Calculated properties

Calculations on scheelite-type NaIO4 (I41/a) with DFT-PBEsol yield an energy of formation of -0.67 eV per atom. In experiments on NaIO4 (I41/a), the formation enthalpy is -429.3 kJ/mol (298.15 K). With vdW-DF-cx, we obtain for B1 LiCl an isotropic shear modulus of 24.3 GPa, an isotropic Young's modulus of 59.1 GPa, an isotropic Poisson's ratio of 0.215, an elastic constant C11 of 64.7 GPa, an elastic constant C12 of 19.4 GPa and an elastic constant C13 of 19.4 GPa. When it is measured, the shear modulus is 20.04 GPa (rock salt, 300 K, Hill average of measured single-crystal constants, ultrasonic pulse), the Young's modulus is 47.97 GPa (NaCl structure, polycrystal, 298 K, Voigt-Reuss-Hill average of single-crystal constants, from single-crystal elastic constants), the Poisson's ratio is 0.248 (NaCl structure, polycrystal, 298 K, Voigt-Reuss-Hill average of single-crystal constants, from single-crystal elastic constants), the C11 is 49.4 GPa (single crystal, 300 K) and the C12 is 22.8 GPa (rock-salt, single crystal, 298 K).